Task: estimate the r²SCAN result for SnB2TiO6 [R-3] ((11-20) in-plane biaxial strain of -0.8%).
Answer: E_strained − E_unstrained 1.040 meV per atom and mean in-plane stress (negative in compression) -1.890 GPa

Q: What does r²SCAN give for Mg3Hf2TiIr3Al3 [Imm2] ((001) in-plane biaxial strain of +1.5%)?
A: The E_strained − E_unstrained is 3.818 meV per atom and the mean in-plane stress (negative in compression) is 2.567 GPa.